## ordered PbSe0.25S0.5Te0.25 in Pmmm
PBEsol results
remark: without LO-TO splitting
highest zone-center phonon frequency: 196 cm-1